Computed values

Crystal, Space group, Case, Theory, Remark, Result
cubic ZnLaYAl, "F-43m, #216", -, DFT (r2SCAN), -, D(E) averaged from about 0.2 eV below to about 0.2 eV above E_F 0.699 states/eV per atom; mean Fermi velocity ⟨v_F⟩ 3.418 10⁵ m/s; polarization-averaged intraband plasma energy 3.247 eV; (ρλ)_avg over directions 20.00 10⁻¹⁶ Ω m²
rhombohedral Co2GaBiO6, "R3, #146", -, DFT (PBEsol), not the ground state, D(E) averaged from about 0.2 eV below to about 0.2 eV above E_F 0.723 states/eV per atom; DOS spin polarization near E_F -36.79 %; Voigt–Reuss–Hill shear modulus 54.84 GPa; aggregate Young's modulus Y (VRH) 148.1 GPa; C11 300.0 GPa; C12 163.5 GPa
rhombohedral MoRh, "R-3m, #166", -, DFT (r2SCAN), -, D(E) averaged from about 0.2 eV below to about 0.2 eV above E_F 0.879 states/eV per atom; mean Fermi velocity ⟨v_F⟩ 6.187 10⁵ m/s; total energy with respect to the Pmma structure 178.5 meV/atom
cubic PtPd6Cu, "Fm-3m, #225", -, r²SCAN+SOC, -, D(E) averaged from about 0.2 eV below to about 0.2 eV above E_F 1.342 states/eV per atom
orthorhombic Y2Ir2Cu, "Immm, #71", "-4.5% uniaxial strain along [010], other dimensions held", DFT (PBEsol), -, "D(E) averaged from about 0.2 eV below to about 0.2 eV above E_F 0.707 states/eV per atom; strain-induced change in total energy 30.63 meV/atom; σ (uniaxial, tension positive) -12.01 GPa"
trigonal Ni2AuSn2, "P3m1, #156", at 12 GPa, HSE12, -, D(E) averaged from about 0.2 eV below to about 0.2 eV above E_F 0.249 states/eV per atom
trigonal Sn3SSe3Te2, "P3m1, #156", on the lattice of Zr3SSe3Te2, BEEF-vdW, -, D(E) averaged from about 0.2 eV below to about 0.2 eV above E_F 0.332 states/eV per atom
MgAgCu, P4/nmm, -, DFT (r2SCAN), -, D(E) averaged from about 0.2 eV below to about 0.2 eV above E_F 0.296 states/eV per atom; polarization-averaged intraband plasma energy 7.802 eV; intraband plasma energy for polarisation parallel to the basal plane 7.894 eV; free-carrier plasma energy in the c direction 7.614 eV; (ρλ)_avg over directions 9.570 10⁻¹⁶ Ω m²; ρ_0λ within the basal plane 9.088 10⁻¹⁶ Ω m²
SrAu, R-3m, -, hybrid DFT (HSE06), -, D(E) averaged from about 0.2 eV below to about 0.2 eV above E_F 0.476 states/eV per atom; mean Fermi velocity ⟨v_F⟩ 6.555 10⁵ m/s; Voigt–Reuss–Hill shear modulus 8.71 GPa; aggregate Young's modulus Y (VRH) 23.34 GPa; C11 59.70 GPa; C12 41.28 GPa
cubic TiTaNbIr, "F-43m, #216", -0.5% biaxial strain in the (001) plane, DFT (r2SCAN), -, D(E) averaged from about 0.2 eV below to about 0.2 eV above E_F 0.752 states/eV per atom; mean Fermi velocity ⟨v_F⟩ 3.620 10⁵ m/s; strain-induced change in total energy 0.903 meV/atom; mean in-plane stress (negative in compression) -1.871 GPa
RuCuAl2, Cmme, -, DFT (PBEsol), -, D(E) averaged from about 0.2 eV below to about 0.2 eV above E_F 0.481 states/eV per atom
hexagonal Sc3Pd2Ga3Si, "P-62m, #189", -, DFT (r2SCAN), doubtful, D(E) averaged from about 0.2 eV below to about 0.2 eV above E_F 0.326 states/eV per atom